Calculated properties

XeF2 on 1 ML H-capped Si(110) (one H atop each top Si), coverage 0.80 per nm², reacted: split into Xe (unbound) and 2 × F (on Si), 2 Xe-F bonds opened / RPBE-D3//r2SCAN+rVV10 (remark: not checked against measurements; other products may be lower) / reaction energy for chemisorption from the gas, with reaction at the surface (negative = exothermic) -5.94 eV
gas-phase reaction SnMe3(NEt2) → SnMe3 + NEt2 / a collision-limit estimate on r2SCAN-D4//PBE0-D3(BJ) (remark: not checked against measurements) / log10 of an upper bound on the high-pressure rate constant in s⁻¹ at 200 °C -6.2 / log10 of an upper bound on the high-pressure rate constant in s⁻¹ at 300 °C -1.7 / log10 of an upper bound on the high-pressure rate constant in s⁻¹ at 400 °C 1.4
reaction Rh(acac)(CO)2(g) + 3/2 CH3OH(g) → Rh(s) + 3/2 HCHO(g) + 3/2 C2H2(g) + 4 CO(g) + 7/2 H2(g), acac: acetylacetonate / rev-vdW-DF2 (remark: this method missed its lab check, putting depositions too far uphill) / ΔEel for the reaction 9.78 eV / reaction free energy at 200 °C with each gas at 1 bar 3.19 eV / reaction free energy at 300 °C with each gas at 1 bar 2.07 eV / reaction free energy at 400 °C with each gas at 1 bar 0.95 eV
Cu/ZrN/Cu via interface, fcc Cu(111) on both sides, with 4 atomic planes of rock-salt ZrN(001), bottom layer first, surface-cell ratio 15:8:15, strain ≤ 1.7%, close-packed directions parallel, both leads aligned / r²SCAN (remark: this method missed its lab check; an idealized interface) / Wad between the ZrN and the upper Cu 1.67 J/m2